First-principles data

According to HSE06, the cobalt silicide Co3Si (No. 221) has a second-order elastic constant C44 of 134.7 GPa, a maximum local spin moment of 1.776 μ_B and a νH of 0.295. According to PBEsol+SOC, KNp2Se6 (Immm) has a net magnetic moment μ of 0.60 μB/atom.